DFT results

Cu(110) slab, initially bare, with Cl surface coverage of 8.4 atoms per square nanometre, reaction Cl(g) → Cl(surface), 0.72 nm² cell by rev-vdW-DF2//r²SCAN+rVV10 (remark: r2SCAN+rVV10 missed its lab check) → mean reaction energy (from zero up to this coverage) -3.39 eV
Al(100) slab, initially bare, with Cl surface coverage of 9.4 atoms per square nanometre, reaction HCl(g) → Cl(surface) + 1/2 H2(g), 1.27 nm² cell by RPBE//r²SCAN+rVV10 (remark: r2SCAN+rVV10 missed its lab check; a rebuilt layer, which a real surface needn't reach) → mean reaction energy (from zero up to this coverage) -1.04 eV
initially bare Si(100), with buckled dimers (p(2×2)), after adsorbing 10.2 Cl per nm², reaction Cl(g) → Cl(surface), 1.18 nm² cell by rev-vdW-DF2//r²SCAN+rVV10 (remark: r2SCAN+rVV10 missed its lab check on metals; a rebuilt layer, which a real surface needn't reach) → mean reaction energy (from zero up to this coverage) -3.60 eV
initially clean anatase TiO2(101) after substitution of 1.7 O atoms per nm², each by 2 Br, reaction O(surface) + 2 HBr(g) → 2 Br(surface) + H2O(g), 1.16 nm² cell by r²SCAN+rVV10 (remark: not checked against measurements) → mean reaction energy (from zero up to this coverage) -1.10 eV, mean reaction energy (from 0.9 per nm² up to this coverage) -1.12 eV
initially clean β-Si3N4(10-10) surface after adsorption of 1.5 HF molecules per nm², reaction HF(g) → HF(surface, split or whole), 1.32 nm² cell by rev-vdW-DF2//r²SCAN+rVV10 (remark: not checked against measurements; a rebuilt layer, which a real surface needn't reach) → mean reaction energy (from zero up to this coverage) -4.54 eV, mean reaction energy (from 0.8 per nm² up to this coverage) -4.64 eV
initially bare m-HfO2(-111) at an oxygen replacement density of 3.1 nm⁻², with 2 Br taking the place of each O, reaction O(surface) + 2 HBr(g) → 2 Br(surface) + H2O(g), 1.31 nm² cell by RPBE//r²SCAN+rVV10 (remark: not checked against measurements) → mean reaction energy (from zero up to this coverage) -0.67 eV, mean reaction energy (from 1.5 per nm² up to this coverage) -0.14 eV
clean AlN(10-10) surface after uptake of 8.6 F atoms/nm², reaction HF(g) → F(surface) + 1/2 H2(g), 0.93 nm² cell by HSE06//r²SCAN+rVV10 (remark: not checked against measurements; a rebuilt layer, which a real surface needn't reach) → mean reaction energy (from zero up to this coverage) -1.26 eV
hydroxylated α-Al2O3(0001) (15.3 nm⁻² bridging OH) with 1.5 nm⁻² adsorbed HF, reaction HF(g) → HF(surface, split or whole), 1.37 nm² cell by rev-vdW-DF2//r²SCAN+rVV10 (remark: not checked against measurements; a rebuilt layer, which a real surface needn't reach) → mean reaction energy (from zero up to this coverage) -1.29 eV, mean reaction energy (from 0.7 per nm² up to this coverage) -1.29 eV